Simulation summary

hybrid DFT (HSE06) gives a neutral O vacancy (V_O) in fluorite plutonium(IV) oxide (24-atom cell) (remark: doubtful: the cells may be in different spin or electronic states, so their differences needn't come from the stated change) a mean density of states in a window of roughly ±0.4 eV centred on E_F of 0.327 states/eV per atom.

DFT (LDA) gives a (100) slab of Mg₂BaO₃ (space group Immm) (7.1 Å film) an ionization energy of 4.83 eV.

DFT (r2SCAN) predicts that Al₂CrNb₃C₂ (space group P3m1) has an elastic stiffness coefficient c33 of 304.7 GPa, an elastic stiffness coefficient c44 of 147.9 GPa, a Voigt-Reuss-Hill Poisson ratio ν_VRH of 0.233, a polycrystalline longitudinal sound velocity of 7.478 km/s, an aggregate shear-wave velocity V_S of 4.415 km/s and an elastic Debye temperature θ_D of 609.0 K.

HSE06+D3(BJ) gives Hf2TiVTe8 (space group C2/m) a maximum local spin moment of 1.920 Bohr magnetons.

DFT (r2SCAN) predicts that the (10-10) surface of β-SrCN2 (space group R-3m) (6.8 Å film) has an ionization energy of 5.12 eV.

CHGNet 0.3.0 (machine-learned potential) predicts that a (112̄0) slab of BiCuS₂ (space group R3̄m) (6.3 Å film) has a surface formation energy of 0.20 J m-2.

DFT (PBEsol) gives a (100) slab of Co₃Mo (space group Pmmn) (4.0 Å film) a surface formation energy of 2.86 J m-2.

DFT (PBEsol) predicts that Pd substituting for V in scheelite-type ScVO4 (space group I41/a) (1 in 4) has a substitution energy of 9.02 eV.

WC gives the (10-10) surface of ReB2-type RuB2 (space group P63/mmc) (5.0 Å film) an electron work function of 4.97 eV.

vdW-DF3-opt2 gives a (001)-oriented slab of La₄GeSb (about 9 Å thick (on the ordered crystal's own axes), with Bi for the outermost Sb) a calculated E_gap of 0.00 eV.

PBE0 gives InCs₂Br₅ (space group I4mm) an average volume per atom of 43.4 Å³ per atom.

DFT (r2SCAN) predicts that a neutral Br vacancy (V_Br) (4-fold site) in SrRaBr₄ (space group R3̄m) (24-atom cell) has a total spin moment per cell of 0.999 Bohr magnetons and a maximum local spin moment of 0.027 Bohr magnetons.

PET-OMat-S (machine-learned potential) predicts that a (001) slab of vanadium (V) (space group Fd3̄m) (4.6 Å film) has a surface formation energy of 2.64 J m-2. Experimentally, V (bcc, Im-3m) has a mean surface energy of 2.5 J/m².

mBEEF predicts that a Re dopant on an In site (Re_In) in corundum-type indium(III) oxide (space group R3̄c) (1 in 16) (remark: doubtful: it includes the strain energy of another functional's geometry) has a substitution energy of 3.15 eV.

r²SCAN+SOC predicts that the (110) surface of Ca3Mg4La (space group P4/mmm) (5.5 Å film) (remark: doubtful) has a mean density of states in a window of roughly ±0.2 eV centred on E_F of 0.830 states/eV per atom.

DFT (PBEsol) gives a (110) slab of RhMnZr₂ (space group P4/mmm) (6.8 Å film) (remark: doubtful) a mean density of states in a window of roughly ±0.2 eV centred on E_F of 1.051 states/eV per atom.

DFT (r2SCAN) gives a (100) slab of CoFeMn₂ (space group I4̄m2) (6.9 Å film) a net magnetization of 2.65 μB/atom.

HLE17 gives the (010) surface of Cd3Hg2S5 (space group Imm2) (10.3 Å film) an ionization energy of 7.46 eV.

DFT (LDA) gives a (100) slab of Sn₆Ni₄Ca (space group I4̄2m) (10.1 Å film) an electron work function of 4.50 eV.

WC predicts that Cd₂Ag₃LiGe₂Se₆Te₂ (space group P1) (remark: doubtful: it includes the strain energy of another functional's geometry) has a ΔE_mix vs. Cm Li₂CdGeSe₃Te and Cm Ag₂CdGeSe₃Te of -0.082 meV atom⁻¹.

MS1 gives a (010) slab of CuScSrTe₃ (space group P2₁/m) (6.3 Å film) an electron affinity (EA) of 3.63 eV.

DFT (LDA) gives a vanadium dopant on a Sn site in stannite SnHgCu₂Te₄ (1 in 4) (remark: doubtful: it includes the strain energy of another functional's geometry) a substitution energy of 0.95 eV.

AM05 gives a Pb dopant on an In site (Pb_In) in AlInAg₂Te₄ (space group I4̄) (1 in 5) (remark: doubtful: the moment doesn't fit the electron count, so bands are partly filled on this k-mesh) a total spin moment per cell of 0.750 Bohr magnetons and a maximum local spin moment of 0.068 Bohr magnetons.

r²SCAN+SOC gives a neutral native Pd interstitial (Pdᵢ) in AgPdF₄ (space group P2₁/c) (24-atom cell) (remark: doubtful: the average over energy may be far from the value at the Fermi level itself, and can even change the other way) a mean density of states in a window of roughly ±0.4 eV centred on E_F of 0.355 states/eV per atom.

MS2 gives Sn₃Pt₂PdSc₃ (space group P6̄2m) an average volume per atom of 19.1 Å³ per atom.

r²SCAN+SOC predicts that a (110) slab of Al₂ScLa (space group P4/mmm) (7.5 Å film) has an electron work function of 3.37 eV.

mBEEF gives Mg2Hf2Pt4SbAs3 (space group C2) (remark: doubtful: it includes the strain energy of another functional's geometry) an enthalpy of formation of -0.97 eV/atom.

WC gives the (11-20) surface of CsGeBiBr6 (space group P312) (10.9 Å film) (remark: doubtful: it includes the strain energy of another functional's geometry) a surface formation energy of 0.20 J m-2.

hybrid DFT (HSE06) predicts that BiGa₂Ni₄ZrHf₃Sb (space group C2) has a crystal density of 10.31 g/cc, a ⟨d_NN⟩ of 2.538 Å, a cell parameter a of 8.468 Å, a lattice parameter b of 11.95 Å, a c lattice constant of 5.989 Å and a conventional unit-cell parameter β of 135.0 °.

MS-PBEl gives a Zn dopant on a Mg site (Zn_Mg) (site 5 of 5) in YMg₁₅ (space group P6̄m2) (1 in 30) a mean density of states in a window of roughly ±0.4 eV centred on E_F of 0.456 states/eV per atom.

DFT (PBEsol) gives a neutral Cu vacancy (V_Cu) in AlZnCu₂Sc₄ (space group R3̄m) (32-atom cell, from the pure elements) a defect formation energy of 1.43 eV.

DFT (LDA) predicts that a neutral native Sr interstitial (Srᵢ) in GaPd₂MgSr (space group I4̄m2) (25-atom cell, from the pure elements) (remark: doubtful: it includes the strain energy of another functional's geometry) has a defect formation energy of 1.34 eV.